{"compound": "hydroxylated α-Al2O3(0001), with 15.3 bridging OH per nm²", "system": "band of the O-H stretch of hydrogen-bonded OH bonded to two Al (the highest in wavenumber of 4 such; one mode per cell) at the reacting site before the step O-H* + O-MoF5* → (O)2MoF4* + HF (earlier: MoF6 binds at O-H and loses F as HF), 1.4 nm² cell", "method": "GGA-PBEsol", "remark": "such values missed their lab check in r2SCAN+rVV10", "band position (harmonic approximation) [cm^-1]": 3689}
{"compound": "α-quartz SiO2", "system": "O vacancy adjacent to B replacing Si, charge +1, C1 symmetry, local vibrational mode: the 3rd highest of 4, in a phonon gap", "method": "PBEsol at r²SCAN's lattice", "remark": "its lab check passed, but had no case like this", "harmonic wavenumber ν̃ [cm^-1]": 910}
{"compound": "β-Si3N4(0001) (NH2: 6.0 nm⁻², NH: 6.0 nm⁻²)", "system": "band of the Si-N stretch of NH2 bonded to Si (mixed with the motion of the slab's own bonds; skeletal bend at Si bonded to four N; 9 modes per cell), 1.5 nm² cell", "method": "rev-vdW-DF2", "remark": "such values missed their lab check in r2SCAN+rVV10", "intensity-weighted harmonic frequency ΣI_iω_i/ΣI_i [cm^-1]": 804}
{"compound": "otherwise H-terminated Si(110)", "system": "band of the Si-H stretch of SiH bonded to Si (one mode per cell) at the reacting site after the step SiH2Cl* → SiH* + HCl(g) (at two bonded surface atoms (Si-SiH2Cl and Si-H)), 1.3 nm² cell", "method": "rev-vdW-DF2", "remark": "the product may have lower forms", "band position (harmonic approximation) [cm^-1]": 1939}
{"compound": "gaseous P(O)H2⁺", "system": "singlet, cation of: dihydridooxophosphorus", "method": "ωB97X-D3(BJ)", "harmonic wavenumber of normal mode 1 of 6 in order of increasing frequency [cm^-1]": 748, "harmonic wavenumber of normal mode 2 of 6 in order of increasing frequency [cm^-1]": 792, "harmonic wavenumber of normal mode 3 of 6 in order of increasing frequency [cm^-1]": 1126, "harmonic wavenumber of normal mode 4 of 6 in order of increasing frequency [cm^-1]": 1405, "harmonic wavenumber of normal mode 5 of 6 in order of increasing frequency [cm^-1]": 2464, "harmonic wavenumber of normal mode 6 of 6 in order of increasing frequency [cm^-1]": 2529}
{"compound": "Si0.5Ge0.5(100)-(2×1), with one H on each dimer atom", "system": "band of the Ge-H stretch of GeH bonded to three Si (one mode per cell) at the reacting site before the step Si-H* + MoO2Cl2 → Si-MoO2Cl* + HCl, 1.2 nm² cell", "method": "rev-vdW-DF2", "remark": "one random arrangement of the alloy", "band position (harmonic approximation) [cm^-1]": 1980}
{"compound": "2H-WSe2", "system": "interstitial H adjacent to a W vacancy, 2H polytype, at the measured lattice, charge -1, C2v symmetry, local vibrational mode: the 2nd highest of 3", "method": "RPBE", "remark": "the ground state's spin is unsure; may depend on the cell's size and k-points", "harmonic wavenumber ν̃ [cm^-1]": 1242}
{"compound": "monoclinic HfO2", "system": "interstitial H adjacent to N replacing O, charge 0, at a 3-fold site of O, C1 symmetry, local vibrational mode: the highest of 2, mainly a stretch of N-H", "method": "PBEsol at r²SCAN's lattice", "harmonic wavenumber ν̃ [cm^-1]": 3247}
{"compound": "gaseous SiHF2", "system": "name: difluorosilyl radical", "method": "ωB97X-D3(BJ)", "harmonic wavenumber of normal mode 1 of 6 in order of increasing frequency [cm^-1]": 307, "harmonic wavenumber of normal mode 2 of 6 in order of increasing frequency [cm^-1]": 756, "harmonic wavenumber of normal mode 3 of 6 in order of increasing frequency [cm^-1]": 759, "harmonic wavenumber of normal mode 4 of 6 in order of increasing frequency [cm^-1]": 860, "harmonic wavenumber of normal mode 5 of 6 in order of increasing frequency [cm^-1]": 933, "harmonic wavenumber of normal mode 6 of 6 in order of increasing frequency [cm^-1]": 2175}
{"compound": "wurtzite GaN", "space_group": "P63mc", "system": "Cd on Ga's site next to interstitial H, charge 0, Cs symmetry, local vibrational mode: the highest of 4, mainly a stretch of N-H", "method": "PBEsol at r²SCAN's lattice", "harmonic wavenumber ν̃ [cm^-1]": 3133}
{"compound": "bixbyite In2O3", "system": "interstitial H adjacent to C replacing O, charge -1, C1 symmetry, local vibrational mode: the 4th highest of 4, a bend or wag of H across its bond to C", "method": "r²SCAN", "harmonic wavenumber ν̃ [cm^-1]": 667, "harmonic LVM frequency (defect carbon as ¹³C instead of ¹²C) [cm^-1]": 663}
{"compound": "gaseous CHI⁺", "system": "doublet, cation of: iodomethylene", "method": "ωB97X-D3(BJ)", "harmonic wavenumber of normal mode 1 of 3 in order of increasing frequency [cm^-1]": 744, "harmonic wavenumber of normal mode 2 of 3 in order of increasing frequency [cm^-1]": 850, "harmonic wavenumber of normal mode 3 of 3 in order of increasing frequency [cm^-1]": 3168}
{"compound": "HfZrO4", "space_group": "Pc", "system": "C on O's site next to Si on Hf's site, polar orthorhombic phase, Hf and Zr in alternate (001) planes, charge +4, at a 4-fold site of O, C1 symmetry, local vibrational mode: the 2nd highest of 5, mainly a stretch of O-C", "method": "HSE06 at r²SCAN's lattice", "remark": "its lab check passed, but had no case like this", "harmonic wavenumber ν̃ [cm^-1]": 1444}
{"compound": "H-terminated 4H-SiC(0001) (one H per surface Si atom)", "system": "band of the Si-H stretch of SiH bonded to three C (the lower in wavenumber of 2 such; 2 modes per cell) at the reacting site after the step Si-H* + HfCl4 → Si-HfCl3* + HCl, 1.0 nm² cell", "method": "r²SCAN+rVV10", "remark": "the product may have lower forms", "intensity-weighted harmonic frequency ΣI_iω_i/ΣI_i [cm^-1]": 2000, "Morse-corrected vibrational frequency [cm^-1]": 1921, "harmonic wavenumber ν̃ of the deuterated analogue (D instead of H) [cm^-1]": 1435}
{"compound": "bare GaAs(110)", "system": "band of the Ga-Cl stretch of Cl bonded to Ga (one mode per cell) at the reacting site after the step HfCl4 → HfCl3* + Cl*, 1.4 nm² cell", "method": "r²SCAN+rVV10", "remark": "the product may have lower forms", "band position (harmonic approximation) [cm^-1]": 364}
{"compound": "H-terminated Ge(100)-(2×1) (one H per dimer atom)", "system": "band of the bend of GeH bonded to three Ge (4 modes per cell) at the reacting site after the step Ge-H* + MoO2Cl2 → Ge-MoO2Cl* + HCl, 1.3 nm² cell", "method": "r²SCAN+rVV10", "remark": "the product may have lower forms", "intensity-weighted harmonic frequency ΣI_iω_i/ΣI_i [cm^-1]": 552, "harmonic wavenumber ν̃ of the deuterated analogue (D instead of H) [cm^-1]": 394}